Formula; Space group; Functional; a-axis length [Å]; Unit-cell parameter c [Å]
Cu3Co7; P3m1; GGA-PBEsol; 2.466; 20.22